Compound & Symmetry & System & Functional & Calculated monolayer E$_{g}$,dir − E$_{g}$ [eV] & Depth of the highest occupied state below the vacuum level in an isolated layer [eV] & Vacuum potential step across an isolated monolayer [eV] & Calculated bandgap difference ΔE$_{g}$ (isolated layer minus bulk crystal) [eV] & Isolated-layer net areal moment density m/A [μB per nm²] \\
\hline
AlSiS & R$\bar{3}$m, #166 & orbitals: Al S Si & r2SCAN+D4 & 0.70 & 4.78 & 0.00 & 0.14 & 0 \\